| compound | system | method | remark | relative energy with respect to the ferroelectric Pca2_1 film [meV per formula unit] |
|---|---|---|---|---|
| HfO2, polar orthorhombic phase (Pca21) | polar-phase (001) in-plane lattice, ε_∥ = +2%, this phase in its lowest-energy epitaxial orientation | DFT-LDA | not checked against measurements | -11.4 |
| antipolar orthorhombic Pbca ZrO2 with an yttrium cation fraction of 6.25% and a compensating oxygen-vacancy concentration of 1.56% of O sites | epitaxially strained to the (111) plane of the polar phase at -1% biaxial strain, in its own lowest-energy orientation, single Zr30Y2O63 SQS | DFT-LDA | not checked against measurements | -8.8 |